First-principles data

At the PBE level, TaRu₂Ag intermetallic (Fm-3m) shows a volume of 16 Å³ per atom.